When Pb4Se2STe (Cmmm) is calculated with revM06 (remark: doubtful: the cell and its end members may not have kept one structure), the alloy formation enthalpy from the Cmmm parent compounds Pb4Se3Te and Pb4S3Te is -7.728 meV/atom.